## a-InGaO (In:Ga = 2:1), In atom (bonded to 6 O at 2.09 to 2.38 Å), defect-free, melt-quenched sample 8
LAK on r2SCAN geometries results
remark: such values missed their lab check, which had only other elements; a learned potential made the glass
¹¹⁵In C_Q: -202 MHz

## a-InZnO (In:Zn = 2:1), In atom (bonded to 4 O; 3.82 Å from the defect) at an O vacancy with one H 2.7 Å away (charge -1; as H on metal; the missing O was bonded to 3 In and 1 Zn; the metals nearest to the vacant site are In at 1.5 Å, In at 2.1 Å, Zn at 2.2 Å, In at 2.4 Å and In at 3.7 Å)
r²SCAN results
remark: such values missed their lab check, which had only other elements; a learned potential made the glass; it may ionize in a larger cell; metals trap two of the electrons, and in HSE06 such forms are almost never as stable as charge +1; the sign means little, as η is near 1
¹¹⁵In C_Q: -247 MHz
asymmetry parameter η of the electric field gradient tensor: 0.91